First-principles data

| Crystal | System | Theory | Remark | Segregation energy from the seventh atomic layer to the third atomic layer (negative if favourable) [eV] | Segregation energy from the seventh atomic layer to the fifth atomic layer (negative if favourable) [eV] |
|---|---|---|---|---|---|
| clean GaP(001)-(2×4) with surface heterodimers | neutral C atom on P's site, 2.36 nm² supercell | HSE06-D3(BJ)//r2SCAN+rVV10 | r2SCAN+rVV10 missed its lab check; its electronic state is in doubt | -0.02 | -0.10 |